First-principles data

| crystal | case | theory | remark | result |
|---|---|---|---|---|
| amorphous SiO2 with an areal OH density of 4.1 groups/nm² | reaction O-H* + AlMe2(OiPr) → O-AlMe(OiPr)* + CH4 (first ligand exchange), 1.45 nm² slab cell | RPBE//r²SCAN+rVV10 | not checked against measurements; includes a rearrangement after desorption; one patch of a glass that a learned potential made; the reference surface relaxed to a lower form | ΔE_des of the gaseous product -0.73 eV |
| CHC(O)CHC(C)O* → CC(O)CHC(C)O* + H* on Rh(211) | - | optB88-vdW//rev-vdW-DF2 | not checked against measurements | energy of reaction with all species adsorbed separately -0.49 eV |
| gaseous BiI2 | name: bismuth diiodide | r²SCAN-D4//ωB97X-D3(BJ) | not checked against measurements | vertical ionization energy 7.61 eV; adiabatic IP 7.70 eV; EA (adiabatic) 2.62 eV |
| low-density amorphous InGaZnO4 (5.53 g/cm³) | O atom (bonded to 1 In, 2 Ga and 1 Zn; 3.96 Å from the defect) at interstitial H (charge -1; as a hydroxyl; nearest metals In at 2.5 Å, Ga at 2.6 Å, In at 2.8 Å, In at 2.8 Å and Zn at 2.9 Å) | LAK on r²SCAN geometries | such values missed their lab check; a learned potential made the glass; it may ionize in a larger cell; metals trap two of the electrons, and in HSE06 such forms are almost never as stable as charge +1 | ¹⁷O QCC (C_Q) 1.47 MHz |
| a-Ta2O5 slab with 4.7 surface OH per nm² | reaction O-H* + HfCpCl3 → O-HfCl3* + CpH (HfCpCl3 = trichloro(cyclopentadienyl)hafnium), 1.27 nm² slab cell, gas phase at 10 Pa | transition-state theory on rev-vdW-DF2//r²SCAN+rVV10 | this method missed its lab check on sticking probabilities; includes a surface proton's move; one patch of a glass that a learned potential made; other bonds change too; the slab has a lower form; with estimated vibrations | log10 of the site-normalized net reaction rate in s⁻¹ at 150 °C, with competing channels neglected -2.5; log10 of the site-normalized net reaction rate in s⁻¹ at 250 °C, with competing channels neglected 0.4; log10 of the site-normalized net reaction rate in s⁻¹ at 350 °C, with competing channels neglected 1.2; log10 of the site-normalized net reaction rate in s⁻¹ at 450 °C, with competing channels neglected 0.7 |
| (21-31) twin in hcp Ru with C atoms at the boundary | interstitially segregated, 1.07 solute atoms per square nanometre | LAK + Landauer transport | the same calculation in r2SCAN missed its lab check on pure metals' clean boundaries; may not be converged | increase in resistance-area product over the clean boundary -0.044 fΩ m²; AR 0.734 fΩ m²; mean electron reflectance 52.7 %; area-normalized Landauer conductance 0.7185 ×10¹⁵ S/m² |
| corundum (alumina) | point defect Fe_i, 1E20 defects/cc, defect charge +2, free-carrier scattering off | r²SCAN + T-matrix and Boltzmann transport | this method missed its lab check on dopants that give free carriers; the defect's scattering is probably a little low | mean defect-induced phonon scattering rate at 2 THz 1.1 ns⁻¹; mean defect-induced phonon scattering rate at 3 THz 5.6 ns⁻¹; mean defect-induced phonon scattering rate at 4 THz 19 ns⁻¹; mean defect-induced phonon scattering rate at 6 THz 150 ns⁻¹; mean defect-induced phonon scattering rate at 8 THz 200 ns⁻¹; mean defect-induced phonon scattering rate at 12 THz 190 ns⁻¹ |
| one extra H2O molecule (intact or dissociated into two OH groups) in amorphous In-Ga-Zn-O (In:Ga:Zn = 3:1:2) | at a site beside a void where it rests at charge 0 as two hydroxyls, with O bonded to In at 2.19 Å, In at 2.21 Å, In at 2.27 Å, and O bonded to Zn at 2.03 Å, In at 2.10 Å | DD-PBE0 | a learned potential made the glass; not checked against measurements, and a related check on crystals missed; one site in one model; includes a lasting rearrangement of the glass | E_2OH − E_molecule -1.23 eV |
| *Al(N(CH3)2)3 + *TiF4 → *Al(N(CH3)2)3F + *TiF3 step over the Al-terminated γ-TiAl (110) facet | - | harmonic transition-state theory on r²SCAN+rVV10//rev-vdW-DF2 | the same calculation in rev-vdW-DF2 missed its lab check on barriers; the energy of spin polarization is rev-vdW-DF2's; the slab's lower magnetic state isn't used | log10 of the reverse rate coefficient in s⁻¹ per surface site at 300 °C, for unit coverages of the reacting species 9.3 |
| the gas-phase reaction SnH3(OSiMe3) → SnH2 + SiMe3(OH) | - | CCSD(T)//PBE0-D3(BJ) | not checked against measurements | reaction enthalpy change, ΔH_rxn (298 K) 107.2 kJ/mol |
| gas-phase dissociation AlHMeCl → AlHCl + CH3 | - | PBE0-D3(BJ)//ωB97X-D3(BJ) | not checked against measurements | bond dissociation energy at 0 K 3.38 eV |
| [WO2(C3H3O4)(OH)(H2O)](aq) | distorted octahedral, singlet, ligand bound by 2 carboxyl O, protonated at carboxyl O; ligand, in any protonation state: malonate | B3LYP-D4/C-PCM with no outer waters | - | internuclear distance between the most positively charged H and the O bonded to it 0.979 angstrom; zero-point vibrational energy 290.8 kJ/mol; number of atoms directly bonded to the tungsten atom 6 |